DFT results

At the SevenNet-0 (machine-learned potential) level, neutral interstitial Li in RbGeSbBr$_{6}$ (P312) (27-atom supercell, elemental reference states) (remark: doubtful: the cell's symmetry or starting geometry may have kept it from a lower structure) shows a defect formation energy of -1.94 eV.
According to DFT-LDA, Sn on the In site (site 1 of 5) in Al$_{2}$In$_{5}$Sb$_{7}$ (Cm) (1 out of 15) has a computed gap between filled and empty levels of 0.000 eV.
At the DFT (PBEsol) level, Sc on the Mo site in MoN (P3m1) (1 out of 18) shows a substitution energy of -3.40 eV.
According to DFT (PBEsol), Ta3Mo3C4 (P4mm) has an elastic constant C33 of 556.7 GPa, an elastic constant C44 of 134.4 GPa, a Poisson's ratio (Hill average) of 0.256, a longitudinal speed of sound in a polycrystal of 6.611 km/s, a transverse speed of sound in a polycrystal of 3.786 km/s and an elastic Debye temperature of 547.0 K.
At the r²SCANh+SOC level, Bi on the Sb site (site 2 of 2) in Ga$_{4}$As$_{3}$Sb (Cm) (1 out of 6) shows a computed widest gap near the Fermi level of 0.319 eV and a computed gap between filled and empty levels of 0.319 eV. When GaAs0.75Sb0.25 (alloy, F-43m) is measured, the band gap is 1.08 eV (film, 300 K, photoemission).
According to hybrid DFT (HSE06), Ge$_{2}$SnCl$_{4}$F$_{4}$ (C2/m) has a computed band gap of 3.23 eV.
According to hybrid DFT (HSE06), AuNb$_{5}$ (P$\bar{1}$) has a density of states within about 0.4 eV of the Fermi level of 0.715 states/eV per atom.
According to DFT (r2SCAN), L12 Cu3Al (Pm-3m) has a volume of 12.1 Å³/atom.
According to DFT (PBEsol), ThLi$_{2}$Rb$_{2}$O$_{4}$ (C2/m) has an energy of formation of -2.33 eV/atom.
At the hybrid DFT (HSE06) level, the (100) surface of BaMn2PAs (I4mm) (3.8 Å film) shows a net moment of 1.60 μB/atom.
At the DFT (PBEsol) level, Ta on the Hf site in HfBa$_{2}$O$_{4}$ (I4/mmm) (1 out of 5) (remark: doubtful: the moment doesn't fit the electron count, so bands are partly filled on this k-mesh) shows a net spin moment of the cell of 0.588 μB and a largest spin moment on one atom of 0.200 μB.
At the PET-MAD-S 1.6 (machine-learned potential) level, the (11$\bar{2}$0) face of InPdPtLa (P$\bar{6}$m2) (6.9 Å slab) shows a surface energy of 1.11 J/m2.
According to SG4, the (10$\bar{1}$1) face of Sn$_{4}$AuNi$_{2}$ (R$\bar{3}$m) (7.2 Å slab) (remark: doubtful: it includes the strain energy of another functional's geometry) has a surface energy of 0.93 J/m2.
According to HISS, the (11-20) surface of VTi3C3N (R3m) (7.5 Å film) has a work function of 3.86 eV.
At the DFT-LDA level, Bi$_{2}$SrBa$_{3}$S (Immm) shows a volume of 39.8 Å³/atom.
According to DFT (PBEsol), Ta on the Ti site in TiCaF$_{6}$ (R$\bar{3}$) (1 out of 4) (remark: doubtful) has a net spin moment of the cell of 1 μB.